cubic TiRhCuAl in #216, neutral Cu vacancy, 32-atom cell by r²SCAN => electronic density of states near the Fermi level (within about 0.4 eV) 0.688 states/eV per atom